r2SCAN run on trigonal CaRb3As2O6 (P-3m1) finished: ⟨V_Bader⟩(Rb) = 25.7 Å3, ⟨V_Bader⟩(Ca) = 11.9 Å3, ⟨V_Bader⟩(As) = 21.2 Å3, ⟨V_Bader⟩(O) = 16.6 Å3
r2SCAN run on Sc6ZrSn (P4/mmm) finished: PDOS(EF) of scandium 3d orbitals per eV per atom of Sc = 0.81, PDOS(EF) of zirconium 4d orbitals per eV per atom of Zr = 1.02, PDOS(EF) of tin 5s orbitals per eV per atom of Sn = 0.020, PDOS(EF) of tin 5p orbitals per eV per atom of Sn = 0.25